1. indium gallium zinc oxide (P2/m, no. 10), F$_{\mathrm{i}}$–F$_{\mathrm{i}}$ pair, row-type Ga/Zn order, net charge -2, at the O position 1.90 Å from 2 Ga and between 1.99 and 2.34 Å from 2 Zn: r2SCAN Bader charge of one Zn atom 3.7 Å from the defect center 1.38 e, Bader charge of one Zn atom 3.8 Å from the defect center 1.36 e